- TeO3 (R-3c): DD-r²SCANH with spin-orbit coupling DD-r2SCANH minimum direct gap minus fundamental gap 0.01 eV
- monoclinic InNbMoO7 (P21/m): DD-r²SCANH with spin-orbit coupling DD-r2SCANH minimum direct gap minus fundamental gap 0.33 eV
- monoclinic ordered CaHf0.5Ti0.5O3 (P21/c): DD-r²SCANH with spin-orbit coupling DD-r2SCANH minimum direct gap minus fundamental gap 0.00 eV
- tetragonal TlCuMgCdS4 (I-4): DD-r²SCANH with spin-orbit coupling DD-r2SCANH minimum direct gap minus fundamental gap 0.00 eV
- monoclinic AgCuMgSiTe4 (Pc): DD-r²SCANH with spin-orbit coupling DD-r2SCANH minimum direct gap minus fundamental gap 0.13 eV
- Na2MoO4 (Fd-3m): DD-r²SCANH with spin-orbit coupling DD-r2SCANH minimum direct gap minus fundamental gap 0.02 eV
- hexagonal ordered K0.5Na0.5F (P63/mmc): DD-r²SCANH DD-r2SCANH minimum direct gap minus fundamental gap 0.00 eV
- monoclinic LiCa3YMg3SeS7 (Cm): DD-r²SCANH with spin-orbit coupling DD-r2SCANH minimum direct gap minus fundamental gap 0.00 eV